First-principles data

Crystal & Symmetry & System & Method & Remark & Result \\
\hline
monoclinic HfO2 & P21/c & Si on Hf's site next to Y on Hf's site, charge 0, spin 1/2, about C1 symmetry, nucleus: O with 3 Hf at 2.05 to 2.13 Å, 2.72 Å from the atom with the most spin & r2SCAN on HSE06 geometries & a lower, rearranged state exists & ¹⁷O quadrupole coupling constant -0.56 MHz; N↑ − N↓ in the atom's Voronoi cell 0.019 electrons \\
HfZrO4 & Pc & La on Zr's site next to W on Hf's site, polar orthorhombic phase, Hf and Zr in alternate (001) planes, charge 0, spin 1/2, about C1 symmetry, nucleus: O with 1 W at 1.94 Å, 1 Zr at 2.24 Å and 1 Hf at 2.25 Å, 1.94 Å from the atom with the most spin & r2SCAN on HSE06 geometries & - & ¹⁷O quadrupole coupling constant 3.69 MHz; N↑ − N↓ in the atom's Voronoi cell 0.062 electrons \\
monoclinic zirconium dioxide & - & Ca–Ta complex (CaZr–TaZr), charge 0, spin 1/2, about C1 symmetry, nucleus: O with 2 Zr at 2.01 Å and 1 Ca at 2.31 Å, 2.89 Å from the atom with the most spin & r2SCAN on HSE06 geometries & this charge is never the stable one & ¹⁷O quadrupole coupling constant 1.47 MHz; N↑ − N↓ in the atom's Voronoi cell 0.039 electrons \\
anatase titanium dioxide & No. 141 & Y–H complex (Y$_{\mathrm{Ti}}$–H$_{\mathrm{i}}$), charge +1, spin 1/2, about Cs symmetry, nucleus: O with 3 Ti at 1.92 to 1.99 Å, 2.69 Å from the atom with the most spin, mean of 2 alike & r2SCAN on HSE06 geometries & a lower, rearranged state exists; the sign means little, as η is near 1 & ¹⁷O quadrupole coupling constant 1.06 MHz \\
corundum (aluminum oxide) & - & Cl–Ga complex (ClO–GaAl), charge +2, spin 1/2, about C1 symmetry, nucleus: O with 3 Al at 1.86 to 2.01 Å, with the most spin & r2SCAN on HSE06 geometries & - & ¹⁷O quadrupole coupling constant -8.28 MHz; N↑ − N↓ in the atom's Voronoi cell 0.536 electrons \\
zircon-type hafnium silicate & - & La–La complex (LaHf–LaHf), charge 0, spin 1, about C1 symmetry, nucleus: O with 1 Si at 1.61 Å and 2 La at 2.35 to 2.39 Å, 5.57 Å from the atom with the most spin & r2SCAN on HSE06 geometries & the defect's images may have set the spin's place & ¹⁷O quadrupole coupling constant -3.99 MHz; N↑ − N↓ in the atom's Voronoi cell 0.258 electrons \\
monoclinic gallium(III) oxide & - & Sn–Zn complex (SnGa–ZnGa), charge +1, spin 1/2, on the Ga site with 4 O at a mean 1.84 Å and the Ga site with 6 O at a mean 2.00 Å, about Cs symmetry, nucleus: O with 2 Ga at 1.80 to 1.88 Å and 1 Zn at 1.87 Å, 2.99 Å from the atom with the most spin, mean of 2 alike & r2SCAN on HSE06 geometries & - & ¹⁷O quadrupole coupling constant 6.11 MHz; N↑ − N↓ in the atom's Voronoi cell 0.042 electrons \\